Crystal, Space group, Case, measured, Functional, Remark, Result
MnPd4Cu3Ni, Fmm2, at 6 GPa, -, DFT (LDA), -, net spin moment 0.49 μB per atom
Nb2Co, P-3m1, -, -, DFT (r2SCAN), -, electronic density of states near the Fermi level (within about 0.2 eV) 0.760 states/eV per atom; spin polarization around the Fermi energy 26.30 %; maximum local spin moment 1.583 μB
Au-Ag-Bi-In compound Au₃AgBi₂In₂, Pmm2, -, -, hybrid DFT (HSE06), -, computed E_gap 0.00 eV
magnesium yttrium rhodium germanide (MgYRh₂Ge₂), P-3m1, -, -, MS0, -, V/N 17.3 Å^3/atom
AlBrI₂, P-1, -, -, BEEF-vdW, -, V/N 46.0 Å^3/atom
TlSbF₆ (thallium(I) hexafluoroantimonate), R-3m, initial space group R-3m, -, DFT (r2SCAN), -, Hill shear modulus 8.40 GPa; Young's modulus (Voigt–Reuss–Hill average) 22.53 GPa; elastic stiffness c11 44.68 GPa; elastic stiffness c12 20.73 GPa; elastic stiffness c13 10.84 GPa
titanium zirconium oxide (TiZrO₄), C2/m, "+3% strain along [001], no Poisson relaxation", -, DFT (PBEsol), doubtful, electron effective mass m* 2.97 m_e
manganese aluminum gallium germanide (Mn₂AlGaGe₂), Imma, FM, -, hybrid DFT (HSE06), -, electronic density of states near the Fermi level (within about 0.4 eV) 0.313 states/eV per atom; spin polarization around the Fermi energy -29.60 %; maximum local spin moment 3.322 μB
Bi2O3, P63mc, -, -, DFT (PBEsol), -, harmonic mean of the directional hole effective masses 2.917 m_e
Ru₂BaAsP, I4mm, -, -, DFT (PBEsol), -, V/N 20.0 Å^3/atom
Pt (platinum), Fm-3m, -, "C11 = 346.7 GPa (cubic, single crystal), C12 = 251 GPa (cubic, single crystal, 298 K), C44 = 76.5 GPa (single crystal, 300 K)", GFN1-xTB (tight binding), -, elastic stiffness c11 197.9 GPa; elastic stiffness c12 190.9 GPa; elastic stiffness c44 -22.99 GPa
Pb4Fe3O8Cl, P4/mmm, at 3 GPa, -, DFT (r2SCAN), -, net spin moment 0.92 μB per atom